formula; space group; case; functional; remark; electron affinity [eV]; expt.
In2SeS; P3m1; sheet, 1 layer; hybrid DFT (HSE06); doubtful; 4.2; -
ilmenite zinc metastannate; -; (0001) surface, 9.4 Å film; DFT-PBEsol; -; 4.9; -
boron antimonide; -; two-dimensional structure; DFT-PBEsol; -; 4.3; -
GaAlTeO6; P-421m; (100) surface, 6.9 Å film; DFT (r2SCAN); -; 6.3; -
trigonal Sn2CGe; #156; (11-20) surface, 7.9 Å film; DFT-PBEsol; -; 4.1; -
4H-SnS2; P63mc; sheet, 2 layers; r²SCAN+D3(BJ); -; 5.2; SnS2 (P-3m1): electron affinity = 4.2 eV
orthorhombic calcium iodide; #58; (001) surface, 11.4 Å film; DFT-PBE; -; 2.5; -
wurtzite gallium antimonide; -; (10-10) surface, 11.4 Å film; DFT-PBE; -; 4.1; GaSb (zinc blende, F-43m): electron affinity = 4.06 eV
rock-salt PbSe; Fm-3m; (001) surface, 9.3 Å film; HSE06@PBE; -; 3.6; PbSe (Fm-3m): electron affinity = 4.2 eV
trigonal calcium zirconate; #156; (11-20) surface, 7.1 Å film; DFT (LDA); -; 1.3; -
CdZnTe2; P3m1; (11-20) surface, 11.0 Å film; DFT-PBEsol; -; 3.7; -
Cd3Zn2S5; Cm; (010) surface, 7.9 Å film; DFT-PBEsol; -; 4.1; -